Calculated properties

Ba2OsO6 in Fm-3m; PBEsol; shear modulus of elasticity: 26 GPa; Young's modulus of elasticity: 68 GPa
Ba2Sb2O7 in Imma; r2SCAN; shear modulus of elasticity: 76 GPa; Young's modulus of elasticity: 193 GPa